Calculated properties

We ran DFT-r2SCAN on lithium aluminum disulfide in #33 and found that its NN Al–S separation is 2.25 Å and its NN Li–S separation is 2.43 Å. When BaCoNiGe2 in I-4m2 is calculated with DFT-r2SCAN, the NN Co–Ge separation is 2.34 Å, the NN Ni–Ge separation is 2.34 Å and the NN Ba–Ge separation is 3.47 Å. We ran r²SCAN+rVV10 on C9H10Cl2CuN2 in #2 and found that its NN H–C separation is 1.08 Å, its NN N–C separation is 1.29 Å, its NN N–Cu separation is 1.97 Å and its NN Cu–Cl separation is 2.21 Å. We ran r²SCAN+rVV10 on NiGeS3 in #12 and found that its NN Ni–S separation is 2.20 Å and its NN Ge–S separation is 2.21 Å. When AgPt2Se4 in #227 is calculated with DFT-r2SCAN, the NN Pt–Se separation is 2.54 Å and the NN Ag–Se separation is 2.61 Å. We ran r²SCAN+rVV10 on NaICl4 in C2/c and found that its NN I–Cl separation is 2.48 Å and its NN Na–Cl separation is 2.76 Å. We ran DFT-r2SCAN on Zr2V3Al in R-3m and found that its d_NN(V–V) is 2.59 Å, its NN V–Al separation is 2.70 Å and its NN Zr–Al separation is 3.05 Å. We ran r²SCAN+U on NaCo2(SeO4)2(OH)·H2O in #8 and found that its NN H–O separation is 0.97 Å, its NN Se–O separation is 1.62 Å, its NN Co–O separation is 2.01 Å and its NN Na–O separation is 2.41 Å.